Computed values

## (0 1 0) AcTe<sub>3</sub> surface [Cmcm, #63]
vdW-DF-cx results
surface energy σ: 0.19 J/m2

## As<sub>2</sub>FeNaO<sub>7</sub> [P2<sub>1</sub>/c, #14]
r²SCAN+U results
average volume per atom: 12.9 Å³ per atom